{"formula": "rhombohedral BiAlO3", "xc": "revPBE", "directionally averaged hole effective mass (harmonic mean) [m_e]": 2.004}
{"formula": "HfZrSiGeO8", "sg": "#119", "xc": "RPBE", "directionally averaged hole effective mass (harmonic mean) [m_e]": 3.008, "mixing enthalpy with respect to I-4m2 HfZrSi2O8 and I-4m2 HfZrGe2O8 [meV/atom]": 8.276}
{"formula": "Sb2SSeTe", "sg": "#11", "case": "isolated sheet, 2 layers", "xc": "PBE+D3(BJ)", "directionally averaged hole effective mass (harmonic mean) [m_e]": 1.101}
{"formula": "In3Al2P5", "sg": "I-4m2", "xc": "DFT (PBEsol)", "directionally averaged hole effective mass (harmonic mean) [m_e]": 0.232, "GH [GPa]": 36.67, "E_VRH [GPa]": 94.61, "elastic constant C11 [GPa]": 132.5, "elastic constant C12 [GPa]": 35.06}